Simulation summary

Formula, Symmetry, Method, Result, experiment
TaMnFe2, #225, r²SCAN, volumetric mass density 11.06 g/cm³; cohesive energy of the solid 5.09 eV/atom; density of states at the Fermi level 0.697 per eV per atom, -
NaBeP, #198, HSE, calculated bandgap energy 2.09 eV, -
antimony sulfoiodide, #216, HSE, calculated min. direct gap 2.23 eV, SbSI (phase not stated): smallest direct gap = 2.03 eV (thermoabsorption)
BaInO2F, #123, r²SCAN, volumetric mass density 6.56 g/cm³; E_compound − E_competing phases 120 meV per atom; cohesive energy of the solid 4.85 eV/atom, -
KLi2Rh, #225, r2SCANh, calculated bandgap energy 0.00 eV, -
ThGeBi, #139, r2SCAN+rVV10, formation energy per atom -0.57 eV/atom, -
Ba2AgP, #225, HSEsol, cell volume per atom 30.0 Å³ per atom, -
Mg2NiRhO6, #146, r2SCAN+U, site magnetic moment (max.) 1.39 μB; saturation magnetisation μ_0M_s 0.12 T; magnitude of the spin polarization at the Fermi level 100 %, -